{"formula": "Al2SbAs", "sg": "No. 115", "case": "superlattice with a 3 + 3 repeat", "xc": "GGA-PBEsol", "crystal density [g/cm³]": 4.004, "mean NN distance [Å]": 2.555, "a-axis length [Å]": 4.198, "unit cell dimension c [Å]": 17.70, "mean bond length at the Sb site for 4-fold coordination [Å]": 2.636, "mean bond length at the As site for 4-fold coordination [Å]": 2.498}
{"formula": "NaAgCl2", "sg": "No. 123", "case": "superlattice with a 1 + 1 repeat", "xc": "MACE-MPA-0 (machine-learned potential)", "formation enthalpy [eV per atom]": -1.23}
{"formula": "WMoP2Sb2", "sg": "No. 8", "xc": "GGA-PBEsol", "formation enthalpy [eV per atom]": -0.14}
{"formula": "PbSb2Te4", "case": "sheet, two layers, parallel, Te over Te", "xc": "GGA-PBE", "electron affinity (EA) [eV]": 4.31}
{"formula": "C15 SrPt2", "xc": "GGA-PBE", "remark": "doubtful", "DOS near EF (about ±0.4 eV) [states/eV per atom]": 0.561}
{"formula": "PbBr2", "case": "sheet", "xc": "r2SCAN meta-GGA", "electron affinity (EA) [eV]": 4.06}
{"formula": "herzenbergite (SnS)", "xc": "GW (G₀W₀@PBE)", "calculated band gap [eV]": 1.05, "measured": "band gap = 1.06 eV (single crystal, 300 K, indirect, XPS and IPES)"}
{"formula": "Pd2GeSi", "sg": "No. 26", "xc": "GGA-PBE", "DOS near EF (about ±0.4 eV) [states/eV per atom]": 0.279}
{"formula": "Zn2SeS", "sg": "P3m1", "case": "4 + 4 superlattice", "xc": "GGA-PBEsol", "crystal density [g/cm³]": 4.836, "mean NN distance [Å]": 2.363, "a-axis length [Å]": 3.882, "unit cell dimension c [Å]": 25.45, "mean bond length at the S site for 4-fold coordination [Å]": 2.347, "mean bond length at the Se site for 4-fold coordination [Å]": 2.415}
{"formula": "Hg2Zn2Se2TeS", "sg": "No. 156", "case": "superlattice with a 2 + 2 repeat", "xc": "r2SCAN meta-GGA", "formation enthalpy [eV per atom]": -0.46}
{"formula": "CaFeO2", "sg": "P4/mmm", "xc": "revPBE", "calculated band gap [eV]": 0.00}
{"formula": "FeCoB2", "sg": "No. 31", "xc": "DFT-LDA", "remark": "doubtful: it includes the strain energy of another functional's geometry", "formation enthalpy [eV per atom]": -0.50}
{"formula": "Ge2SnSiO8", "sg": "No. 1", "case": "superlattice with a 1 + 1 repeat", "xc": "GGA-PBEsol", "CBM effective mass [m₀]": 0.52}
{"formula": "InSe", "case": "sheet, bilayer, 180° twist, Se on top of In", "xc": "PBE+D3(BJ)", "ionization potential [eV]": 5.66}
{"formula": "cubic BaTiO3", "sg": "No. 221", "xc": "GGA-PBE", "remark": "doubtful", "hole conductivity effective mass (directional harmonic mean) [m₀]": 1.190}
{"formula": "MoSTe", "case": "sheet, two layers, turned 180°, Te over Mo", "xc": "PBE+D3(BJ)", "remark": "doubtful", "E_vac − EF [eV]": 5.89}
{"formula": "TiSe2", "case": "sheet", "xc": "PET-OMat-S (machine-learned potential)", "remark": "doubtful: it includes the strain energy of another functional's geometry", "formation enthalpy [eV per atom]": -1.11}
{"formula": "Sn2TeS3", "sg": "C2", "xc": "r2SCAN meta-GGA", "remark": "doubtful", "hole conductivity effective mass (directional harmonic mean) [m₀]": 1.181}
{"formula": "ScSbSe2Te", "case": "sheet", "xc": "PBE+D3(BJ)", "a-axis length [Å]": 3.990, "mean NN distance [Å]": 2.805, "z_max − z_min of the atomic positions [Å]": 6.773}
{"formula": "Ti2PBr", "sg": "No. 187", "xc": "GGA-PBE", "mean atomic volume [A^3/atom]": 17.0}
{"formula": "LaYCl6", "sg": "P-6", "xc": "GGA-PBEsol", "mean atomic volume [A^3/atom]": 24.3}
{"formula": "PbCl2", "case": "sheet, bilayer, one layer rotated by 180°, Cl directly above Cl", "xc": "DFT-LDA", "ionization potential [eV]": 7.21}
{"formula": "Ag2CuAuPd2Sn2", "sg": "No. 6", "case": "superlattice with a 1 + 1 repeat", "xc": "AM05", "remark": "doubtful: it relaxed to a cell whose proportions differ from the given one's by over 8%", "DOS near EF (about ±0.4 eV) [states/eV per atom]": 0.363}
{"formula": "In2PSb", "sg": "No. 115", "xc": "WC", "remark": "doubtful: it includes the strain energy of another functional's geometry", "formation enthalpy [eV per atom]": -0.10}
{"formula": "SrO2", "sg": "No. 63", "xc": "PBE+D3", "hole conductivity effective mass (directional harmonic mean) [m₀]": 1.604}
{"formula": "CoNiAs2", "sg": "No. 164", "xc": "GGA-PBEsol", "remark": "doubtful: it includes the strain energy of another functional's geometry", "formation enthalpy [eV per atom]": -0.32}
{"formula": "Li2SeO3", "sg": "No. 9", "xc": "SevenNet-0 (machine-learned potential)", "mean atomic volume [A^3/atom]": 12.3}
{"formula": "HgZnSiSe2S2", "sg": "No. 81", "case": "superlattice with a 2 + 2 repeat", "xc": "GGA-PBEsol", "mean atomic volume [A^3/atom]": 22.8}
{"formula": "LaPd2Ga2", "sg": "No. 129", "xc": "rVV10", "remark": "doubtful: it includes the strain energy of another functional's geometry", "formation enthalpy [eV per atom]": -0.78}
{"formula": "CsKNa2Au4", "sg": "No. 47", "case": "superlattice with a 3 + 3 repeat", "xc": "GGA-PBE", "formation enthalpy [eV per atom]": -0.25}
{"formula": "Ga2SeS", "case": "sheet, parallel bilayer, S-on-Se stacking", "xc": "PET-OMat-S+D3(BJ) (machine-learned potential)", "interlayer binding energy of the bilayer [J m⁻²]": 0.192}
{"formula": "In2PAs", "sg": "No. 115", "xc": "PBEsol+D3(BJ)", "calculated band gap [eV]": 0.23}